{"compound": "HgZn3Se4", "space_group": "Pmn21", "system": "V_Zn, site 2a at 0 0.83 0.49, in the growth that favours it most", "method": "r2SCAN+rVV10 with HSE06 band edges", "formation energy (EF = Eg/2) [eV]": 1.04}